According to RPBE, one adsorbed In atom on an Pt(100) substrate (remark: the same calculation in r2SCAN+rVV10 missed its lab check on metal adatoms) has an adatom adsorption energy, E_ads = E(slab+atom) − E(slab) − E(atom) of -3.742 eV.

At the RPBE level, an isolated W adatom on a pseudomorphic Pd monolayer on Cu(100) (remark: the same calculation in r2SCAN+rVV10 missed its lab check on metal adatoms; the adatom is metastable, as it's lower once it enters or rearranges the surface; the adatom is partly embedded, or the surface buckles under it; the added element's arrangement is assumed) shows an adatom adsorption energy, E_ads = E(slab+atom) − E(slab) − E(atom) of -4.698 eV.